Compound; Space group; Case; Functional; Result
ε-titanium dihydride; -; -; r2SCAN; wavenumber of the lowest-lying optical phonon at the Brillouin zone centre (negative if imaginary) 1086 cm^-1
SrCd2Ge2; I4/mmm; -; optB88-vdW; density of states N(E) averaged over approximately EF ± 0.2 eV 0.412 states/eV per atom
Cu8O2SeS; F-43m; -3% biaxial strain in the (001) plane, other dimensions held; PBEsol; "average nearest-neighbour interatomic distance 1.854 Å; minimum first-shell coordination distance d_min of O 1.777 Å; maximum distance from O to its first-shell neighbors 1.828 Å"
ordered InCl0.5I0.5; Amm2, No. 38; -; r2SCAN+rVV10; ΔEf -0.83 eV/atom
NiSi (nickel monosilicide); Pmmn, No. 59; -; PBEsol; maximum distance from Ni to its first-shell neighbors 2.369 Å
ZrSSe; -; sheet; RPBE; ΔEf -1.44 eV/atom
RbO3Br; R3m, No. 160; -; r2SCAN; volume per atom 17.9 Å³/atom
Mg5ZnS6; P4/mmm, No. 123; -; PBE+D3; volume per atom 17.6 Å³/atom